Computed values

Cr2Ni in Fmmm, on the lattice of Nb2Ni by DFT-r2SCAN -> average nearest-neighbor distance 2.715 angstrom, average nearest-neighbor distance at the 12-coordinate Cr site 2.808 angstrom
trigonal Cd1 S5 Se3 Zn7 in No. 156, same cell size and shape as MgZn7S5Se3 by DFT-r2SCAN -> average nearest-neighbor distance 2.361 angstrom, average nearest-neighbor distance at the 4-coordinate Cd site 2.549 angstrom